Calculated properties

r2SCAN run on amorphous mixed oxide of indium, gallium and zinc in the atomic proportions 4:1:1, Zn atom (neighbours O at 1.92, 1.93, 1.97 and 2.13 Å; nearest metal Zn at 3.09 Å; 2.26 Å from the defect) at interstitial H (charge 0; as H on metal; nearest metals Zn at 1.8 Å, Zn at 2.3 Å, Zn at 2.3 Å, Ga at 2.3 Å and Ga at 2.5 Å) (remark: a learned potential made the glass; the structure isn't a minimum in HSE06; this form is never the stable one in HSE06) finished: Ns↑ − Ns↓ in the atom's PAW sphere = -0.003 electrons, α minus β p-electron population in the atom's PAW sphere = -0.004 electrons, d-orbital spin population in the atom's PAW sphere = 0.005 electrons
DD-r2SCAN run on 4H-carborundum in P6_3mc, #186, Si monovacancy adjacent to a P dopant on a C site, Si at the h site, C at the k site, total moment 0 μB for q = -1 and 1 μB for q = -2, metastable geometry for q = -2 (remark: the same atoms are lower as another defect; a lower electronic state was found; such values missed their lab check) finished: emission FWHM at 0 K for hole capture in charge state -2 = 0.34 eV
rev-vdW-DF2 run on the reaction CH3OH* + Cl* → CH3O* + HCl* on Ir(111) precovered with 7.8 Cl per nm², 1.03 nm² cell (remark: the barrier may be too high, as the path starts above the reactants' lowest state; the layer rearranges into a higher form than its reference, and a lower one may exist; the search may have missed a lower arrangement of the layer) finished: dTS(O-H), breaking bond = 1.29 Å, d(H–Cl) at the transition state for the incipient bond = 1.51 Å, TS imaginary mode frequency with a frozen slab (absolute value) = 639 cm⁻¹, net atomic Bader charges summed over the adsorbate in the transition state = -0.41 e, ZPE difference between transition state and initial state = -0.16 eV
rev-vdW-DF2 on r2SCAN+rVV10 geometries run on silicon-rich hydrogenated amorphous silicon nitride (SiN:H) with 13% H (modelled as Si52N56H16), reaction Si-N + HF → Si-F + H-N of one molecule with one Si-N bond, at one 1.85 Å bond picked for a low transition state, with the attacked Si bonded to 4 N, and the leaving N to 3 Si at angles of 110° and 131° to the bond (remark: the same calculation in r2SCAN+rVV10 missed its lab check on reaction energies; the glass is a bond-switching model; the molecule splits at another bond first) finished: product-state energy with the free molecule plus empty glass as the zero of energy (negative = more stable) = -1.29 eV
DD-PBE0 on HSE06 geometries run on wurtzite zinc monoxide, Pt dopant on a Zn site, +2 charge state, spin-1, near-C_3v symmetry (remark: the ground state is unsure) finished: total spin-up minus spin-down population of the O atoms = 0.89 electrons, total spin-up minus spin-down population of the Pt atoms = 1.06 electrons, total spin-up minus spin-down population of the Zn atoms = 0.05 electrons
optB88-vdW//rev-vdW-DF2 run on the reaction TiH(CH3)Cl2* → Ti(CH3)Cl2* + H* on Al-terminated Al3Ti(110) (remark: this method puts whole depositions too far uphill) finished: energy change of the surface reaction, each species adsorbed on its own = 0.44 eV
r2SCAN run on β-Ga2O3 in C2/m, N on O's site, in its lowest form at each charge (remark: not checked against measurements) finished: relaxation volume ΔV_rel of the -1 charge state, Fermi energy at the valence band edge = 3.9 Å^3, charge-state -1 relaxation volume, Fermi level pinned to the conduction band edge = -3.3 Å^3, biaxial strain coefficient of the formation energy ((001) plane, tensile strain positive) in charge state -1, Fermi energy at the valence-band maximum = -71 meV/%, dE^f/dε under [100] uniaxial tension, charge state -1, EF = EV = -32 meV/%
DD-RSH-CAM run on sinoite (disilicon dinitride oxide), Sn dopant on a Si site (remark: the host's gap may be too wide) finished: E(2−/0) - E_VBM = 5.89 eV, E_CBM - E(2−/0) = 2.22 eV
r2SCAN+rVV10 run on α-cristobalite SiO2(101) surface with a single-silanol density of 4.9 nm⁻², reaction O-AlMe(OiPr)* + H → O-Al(OiPr)(CH2)* + H2 (hydrogen abstraction by a radical; following O-H* + AlMe2(OiPr) → O-AlMe(OiPr)* + CH4; the grafted Al is bonded to one O and one OH of the surface), surface cell area 1.63 nm² (remark: not checked against measurements) finished: binding energy before reaction (negative if bound) = -0.09 eV, net reaction energy including product desorption, from separated reactants to separated products = -0.21 eV, energy of the adsorbed products relative to the separated reactants, before desorption = -0.30 eV, desorption energy of the volatile product = 0.09 eV
RPBE on rescaled r2SCAN geometries run on TaSi2 (tantalum disilicide) in P6_222, #180, unsupported (0001) film with a thickness of 0.44 nm, made, conduction along [11-20] at 300 K, 2 atomic planes thick (remark: not checked against measurements) finished: ballistic conductance per unit width G/W = 3.98 G₀/nm, ballistic conductance per unit area = 0.699 ×10¹⁵ S/m², ballistic conductance per unit area relative to bulk = 1.89, ratio of electrical conductivity to that of the bulk for a common constant relaxation time = 2.30
ωB97M-V/C-PCM//B3LYP-D4 run on aqueous cleavage of the Si-C bond of Si(OH)3-C≡CH (a cluster model of a low-k film, as made or after a plasma) by acid hydrolysis with H3O⁺, associative pathway, 3 additional explicit waters, etchant concentration 1 mol/L (remark: this method missed its lab check; probably too high, as the hydronium must stay beside the bond) finished: Gibbs free energy of the reactant complex relative to the separated reactants at 25 °C = 30.4 kJ mol⁻¹, Gibbs free energy of the first transition state (Si-O bond formation) relative to the separated reactants at 25 °C = 86.7 kJ mol⁻¹, Gibbs free energy change for forming the intermediate adduct from the separated reactants at 25 °C = 87.0 kJ mol⁻¹, G_rel of TS2 (Si–C scission + 3 H transfers, 25 °C, zero at isolated reactants) = 155.5 kJ mol⁻¹, G_rel of the product complex (25 °C, reference: infinitely separated reactants) = -19.0 kJ mol⁻¹
r2SCAN on PBEsol geometries run on Al (aluminium) in Fm-3m, #225, ruthenium replacing aluminum at the 60-degree (1/2)⟨110⟩ dislocation, 1/2⟨110⟩(111) slip system, dislocation line along ⟨110⟩, one defect every 8.5 Å along the dislocation (remark: this method missed its lab check) finished: Eb to the dislocation, positive if attractive = 0.21 eV